First-principles data

| Crystal | Symmetry | System | Method | Remark | Result |
|---|---|---|---|---|---|
| rocksaline MgN2W | - | - | AFQMC on cohesion (with the RPA's size correction) | - | E_coh (AFQMC) 6.09 eV/atom; relative correlation contribution to the cohesive energy 56 % |
| CrGa2ScSe6 | P21/m, No. 11 | - | r2SCAN+rVV10 | - | V/N 24.6 A^3/atom |
| Al5AuSi4 | Pmm2, No. 25 | - | r2SCAN meta-GGA | - | V/N 18.4 A^3/atom |
| NiBTe3 | R-3 | - | the learned potential PET-OMATPES, at its own relaxed structure and not DFT's | - | volume after relaxation with a machine learning potential 23.45 A^3/atom; MLIP formation energy (MLIP-relaxed structures) -0.045 eV/atom; machine-learned force field energy above the hull of competing phases at MLFF-optimised geometries 98 meV/atom |
| CMn5P2 | Pbam, No. 55 | no spin | r2SCAN+rVV10 | - | crystallographic density D_x 7.33 g/cm^3; cohesion energy 4.12 eV/atom; total density of states (TDOS) at E_F 0.762 per eV per atom |
| Cu6Mo | P21/m, No. 11 | no spin | r2SCAN meta-GGA | - | formation energy per atom 0.04 eV/atom |
| BaMo2O6 | P-1, No. 2 | - | r2SCAN meta-GGA | - | crystallographic density D_x 5.27 g/cm^3; energy above the convex hull of competing phases 69 meV/atom; cohesion energy 5.85 eV/atom; total density of states (TDOS) at E_F 0.06 per eV per atom |
| OSe2Ti2 | Pnma, No. 62 | - | r2SCAN+rVV10 | - | crystallographic density D_x 5.34 g/cm^3; energy above the convex hull of competing phases 110 meV/atom; cohesion energy 5.50 eV/atom; total density of states (TDOS) at E_F 0.25 per eV per atom |
| Ni2Sc2O5 | P-3 | - | r2SCAN+U | - | total magnetic moment per atom 0.00 μ_B/atom |
| NbO6SrW | Pmn21, No. 31 | - | PET-OMat, harmonic, on a structure that the potential relaxed and DFT didn't | - | MLIP-predicted lowest ω_opt(Γ) (< 0 if imaginary) -305 cm-1; ML-potential frequency of the top Gamma-point phonon excluding the LO shift 824 cm-1; phonon ω_min over cell-doubling q (ML potential, < 0 if imaginary) -306 cm-1; most negative phonon frequency (MLIP, 0 if no imaginary modes) -306 cm-1; highest phonon frequency from a machine-learned interatomic potential 836 cm-1 |
| Ga2S5Si | P2, No. 3 | - | r2SCAN+rVV10 | - | crystallographic density D_x 3.21 g/cm^3; energy above the convex hull of competing phases 12 meV/atom; cohesion energy 4.06 eV/atom |
| BiO4Si2 | R-3m, No. 166 | - | r2SCAN+rVV10 | - | V/N 20.8 A^3/atom |
| Ti9N | R-3m | - | r2SCAN meta-GGA | - | shear modulus μ 59 GPa; tensile modulus 155 GPa |
| MnTa5Ti2 | Pn-3m, No. 224 | double counting: fixed, bands: r2scan, kelvin: 600 | r2SCAN+DMFT at 600 K with a fixed double counting, paramagnetic | - | band gap of the paramagnetic state from DMFT 0.0 eV; DMFT mass renormalization 1.20; Sommerfeld constant per formula unit calculated within DMFT 32.7 mJ/(mol K²); long-lived local magnetic moment (DMFT) 0.89 Bohr magnetons; DMFT instantaneous local magnetic moment 2.26 Bohr magnetons |
| CoIr2NiO6 | P-1, No. 2 | - | r2SCAN+U | - | formation energy per atom -0.87 eV/atom |
| (101)-oriented Co3Pd12ScTi4 surface | P4mm, No. 99 | - | r2SCAN meta-GGA | - | specific surface energy 2.13 J/m^2 |
| CoFeGe2La4N6Ti2 | P-4m2, No. 115 | - | r2SCAN meta-GGA | - | formation energy per atom -1.36 eV/atom |
| ScOBr | R-3m | (0001) surface | r2SCAN+D4 | - | specific surface energy 0.10 J/m^2 |
| O8P2V3 | C2/m, No. 12 | - | r2SCAN+U | - | V/N 10.3 A^3/atom |
| cubic BaMoO3 | - | - | r2SCAN+DMFT at 600 K, paramagnetic | - | DMFT instantaneous local magnetic moment 1.81 Bohr magnetons; long-lived local magnetic moment (DMFT) 0.63 Bohr magnetons; band gap of the paramagnetic state from DMFT 0.0 eV |
| Cr2Si | P-62m, No. 189 | no spin | r2SCAN meta-GGA | - | theoretical VBM–CBM gap 0.00 eV |
| LiGeTe2 | P-1 | - | r2SCAN+rVV10 | - | theoretical smallest direct gap 0.83 eV |
| Ba4Ni2O7 | C2/m, No. 12 | - | r2SCAN meta-GGA | - | V/N 15.9 A^3/atom |
| CuNb2F12 | P-1 | - | r2SCAN+U | the magnetic order is undecided | total magnetic moment per atom 0.07 μ_B/atom |
| In2N3W2 | P63/mmc, No. 194 | no spin | r2SCAN meta-GGA | - | crystallographic density D_x 10.99 g/cm^3; cohesion energy 5.36 eV/atom; total density of states (TDOS) at E_F 0.236 per eV per atom |
| Cu2NiO3 | C2/m, No. 12 | - | r2SCAN+U | - | total magnetic moment per atom 0.00 μ_B/atom |
| N3Sc2Ti | I4/mmm, No. 139 | - | linear response in r2SCAN | - | λ_ep (r2SCAN) 0.44 |
| AuCrCuO5 | Cmmm, No. 65 | - | r2SCAN+U | the magnetic order is undecided | total magnetic moment per atom 0.29 μ_B/atom |
| AlSc2Ti | P63/mcm, No. 193 | - | r2SCAN meta-GGA | - | crystallographic density D_x 3.42 g/cm^3; energy above the convex hull of competing phases 47 meV/atom; cohesion energy 4.33 eV/atom; total density of states (TDOS) at E_F 0.91 per eV per atom |
| CoNi2PZr | F-43m, No. 216 | - | r2SCAN+rVV10 | - | formation energy per atom -0.63 eV/atom |
| AsMgNa | P4/nmm, No. 129 | - | r2SCAN meta-GGA | - | relative total energy ΔE of the half-Heusler structure 84 meV/atom |
| Gd2IrO5 | P4/ncc, No. 130 | - | r2SCAN meta-GGA | - | V/N 12.9 A^3/atom |